Computed values

| Compound | System | Method | Remark | E$_{TS}$ − E$_{IS}$, with the reactants adsorbed separately as the initial state [eV] |
|---|---|---|---|---|
| reaction Ru(C2H5)Cp(CO)2* + O* → Ru(cyclo[CCHCHCHCH])(C2H5)(CO)2* + OH* on Ru(10-11) | - | rev-vdW-DF2 | this method missed its lab check; a lower minimum lies just before the saddle | 0.71 |
| surface step MoH* + H* → Mo* + H$_2$* over Si-terminated MoSi$_2$(112) (tetragonal phase) | - | rev-vdW-DF2 | this method missed its lab check; probably too high; only an estimate, as no saddle converged | 0.90 |
| conversion of adsorbed CH$_2$CHCHCHO and adsorbed oxygen into adsorbed CH$_2$CHCHCO and adsorbed OH on Rh(211) | - | optB88-vdW//rev-vdW-DF2 | the same calculation in rev-vdW-DF2 missed its lab check | 1.57 |
| conversion of adsorbed CH$_3$NC(CH$_3$)NCH$_2$ and adsorbed oxygen into adsorbed CH$_3$NC(CH$_3$)NCH and adsorbed OH on Ir(111) | - | rev-vdW-DF2 | this method missed its lab check | 1.38 |
| reaction NH$_2$* + O* → NH* + OH* on Si-terminated Mo$_3$Si(110) | - | r2SCAN+rVV10//rev-vdW-DF2 | the same calculation in rev-vdW-DF2 missed its lab check; a lower minimum lies just before the saddle | 0.63 |
| reaction of Ni(tmeda)Cl$_2$* with AlH$_2$* to form Ni(tmeda)Cl* and AlH$_2$Cl* on Al/Ni-terminated NiAl(110) | tmeda: tetramethylethylenediamine | optB88-vdW//rev-vdW-DF2 | the same calculation in rev-vdW-DF2 missed its lab check; the saddle is only one stage's, and another may be higher; DFT didn't follow the whole path | 0.07 |
| conversion of adsorbed CoCl$_2$ and adsorbed SiH$_3$ into adsorbed CoCl and adsorbed SiH$_3$Cl on Si-terminated CoSi$_2$(111) | - | optB88-vdW//rev-vdW-DF2 | the same calculation in rev-vdW-DF2 missed its lab check; only an estimate, as no saddle converged; further bonds break past the saddle; the top lies below the separated reactants or products | 0.55 |
| MoI* + H* -> Mo* + HI* on molybdenum(111) | - | optB88-vdW//rev-vdW-DF2 | the same calculation in rev-vdW-DF2 missed its lab check | 2.48 |
| the reaction AlH2* + CuI* → AlH2I* + Cu* on Cu(111) | - | optB88-vdW//rev-vdW-DF2 | the same calculation in rev-vdW-DF2 missed its lab check; close to its periodic image, so may depend on the cell's size; a lower minimum lies just before the saddle; the top lies below the separated reactants or products | -0.07 |
| conversion of adsorbed CCHCHCHC and adsorbed oxygen into adsorbed CCHCCHC and adsorbed OH on Co(0001) | - | r2SCAN+rVV10//rev-vdW-DF2 | the same calculation in rev-vdW-DF2 missed its lab check; its magnetic state may differ from rev-vdW-DF2's | 1.86 |
| the reaction SiCl* + H* → HCl* + Si* on Co/Si-terminated CoSi(100) | - | rev-vdW-DF2 | this method missed its lab check | 1.04 |
| reaction Al(CH3)* + H* → Al* + CH4* on Al-terminated γ-TiAl(110) | - | optB88-vdW//rev-vdW-DF2 | the same calculation in rev-vdW-DF2 missed its lab check | 2.31 |
| reaction Ru(Cp)* + H* → Ru* + CpH* on Ru/Si-terminated CsCl-type RuSi(110) | - | rev-vdW-DF2 | this method missed its lab check; the saddle is only one stage's, and another may be higher; DFT didn't follow the whole path | 2.85 |
| surface reaction RhCl3* + AlCl2* ⟶ AlCl3* + RhCl2* on the Al/Rh-terminated RhAl(110) slab | - | r2SCAN+rVV10//rev-vdW-DF2 | the same calculation in rev-vdW-DF2 missed its lab check; the path may rise further; only an estimate, as no saddle converged | 0.39 |
| reaction Co(acac)3* + H* → Co(acac)2* + Hacac* on Al/Co-terminated CoAl(110) | Hacac: acetylacetone (enol), acac: acetylacetonate | r2SCAN+rVV10//rev-vdW-DF2 | the same calculation in rev-vdW-DF2 missed its lab check; the energy of spin polarization is rev-vdW-DF2's; may be too high, as its change with spin is borrowed; a lower minimum lies just before the saddle; DFT didn't follow the whole path; the slab's lower magnetic state isn't used | 1.94 |
| conversion of adsorbed CH$_3$C(CH)O and adsorbed oxygen into adsorbed CH$_3$C(C)O and adsorbed OH on Ni(111) | - | optB88-vdW//rev-vdW-DF2 | the same calculation in rev-vdW-DF2 missed its lab check | 1.33 |
| the reaction TiCl4* + SiI3* → TiCl3* + SiClI3* on Si-terminated TiSi(210) (axes b < c < a) | - | rev-vdW-DF2 | this method missed its lab check; an adsorbate has partly split; close to its periodic image, so may depend on the cell's size; only an estimate, as no saddle converged | 1.59 |
| the reaction Ti(CH3CH(CH2)CH3)I3* + H* → TiI3* + CH3CH(CH3)CH3* on Al-terminated Al3Ti(110) | - | r2SCAN+rVV10//rev-vdW-DF2 | the same calculation in rev-vdW-DF2 missed its lab check; may include the slab's own magnetism; the path may rise further; only an estimate, as no saddle converged | 0.84 |
| reaction Sc(CH3CH(CH2)CH3)Cp2* + H* → ScCp2* + CH3CH(CH3)CH3* on Al/Sc-terminated Al3Sc(111) | - | optB88-vdW//rev-vdW-DF2 | the same calculation in rev-vdW-DF2 missed its lab check; a pose with a barely broken bond is lower | 0.93 |
| the reaction W((CH3)3CN)* + O* → W(CH3C(CH2)(CH3)N)* + OH* on W(110) | - | r2SCAN+rVV10//rev-vdW-DF2 | the same calculation in rev-vdW-DF2 missed its lab check; a bond is so stretched that an adsorbate may be little more than its pieces; a ligand is bound by another atom than usual; the barrier may be far too high, as the path may not begin at the reactant's lowest pose | 2.21 |
| reaction Ni(tmeda)Cl2* + Si* → Ni(tmeda)Cl* + SiCl* on Si-terminated NiSi2(111) | tmeda: tetramethylethylenediamine | r2SCAN+rVV10//rev-vdW-DF2 | the same calculation in rev-vdW-DF2 missed its lab check; further bonds break past the saddle | 0.69 |
| conversion of adsorbed Al(CH$_3$)$_2$Cl$_2$ and adsorbed TaCl$_4$ into adsorbed Ta(CH$_3$)Cl$_4$ and adsorbed Al(CH$_3$)Cl$_2$ on Al-terminated Al$_3$Ta(110) | - | rev-vdW-DF2 | this method missed its lab check; the program warned about an electronic state; the saddle is only one stage's, and another may be higher; DFT didn't follow the whole path; further bonds break past the saddle | 2.22 |
| reaction Si3H8* + Cl* → SiH3SiH2SiH2* + HCl* on Si-terminated ZrSi2(021) (axes c < a < b) | - | optB88-vdW//rev-vdW-DF2 | the same calculation in rev-vdW-DF2 missed its lab check; a pose with a barely broken bond is lower; a lower minimum lies just before the saddle; probably too high; only an estimate, as no saddle converged; further bonds break past the saddle | 1.04 |